- SnPb3O8 (Immm): AM05 (remark: doubtful: it includes the strain energy of another functional's geometry) enthalpy of mixing ΔH$_{mix}$ from the P42/mnm end members PbO$_2$ and SnO$_2$ 10.84 meV per atom